crystal & space group & system & method & density of states within about 0.2 eV of the Fermi energy [states/eV per atom] \\
\hline
SiAl₂ & P3̄m1, no. 164 & (101̄0) surface plane, 17.2 Å film & LDA (VWN) & 0.394 \\